First-principles data

Crystal; Space group; Case; Method; Result
W5Ti4; P-3m1, No. 164; -2% biaxial strain in the (10-10) plane; DFT-HSE06; "DOS within ~0.2 eV of EF 0.871 states/eV per atom; E(ε) − E(0) 13.07 meV per atom; ⟨σ∥⟩ (tension positive) -6.684 GPa"
SrHg4Ge3; P4/mmm; -; DFT-PBEsol; "DOS within ~0.2 eV of EF 0.283 states/eV per atom; VRH shear modulus G 9.25 GPa; E_VRH 26.30 GPa; c11 62.18 GPa; c12 57.42 GPa; c13 45.94 GPa"
Pb4SSeTe2; I4/mmm, No. 139; -; PET-OMAD-S (machine-learned potential); average volume per atom 30.4 Å³/atom
RhCo5MoTa; P4/mmm, No. 123; -; MACE-MPA-0 (machine-learned potential); "c44 155.1 GPa; Hill-averaged Poisson ratio 0.281; polycrystalline longitudinal sound velocity 6.039 km/s; shear sound speed (polycrystalline) 3.330 km/s; Debye temperature from elastic constants 476.8 K"
GaZnAgSe3; Cm, No. 8; +1% uniaxial strain along [010]; r²SCAN+D3(BJ)-ATM; average volume per atom 24.0 Å³/atom
NiCdC2O6; R-3, No. 148; -; r²SCAN+rVV10; theoretical band gap 2.99 eV
ordered GaSb0.5P0.5; Pmc21, No. 26; -; DFT-r2SCAN; average volume per atom 24.2 Å³/atom
CuMnSc2Ge4; Amm2, No. 38; -; SevenNet-l3i5 (machine-learned potential); average volume per atom 16.3 Å³/atom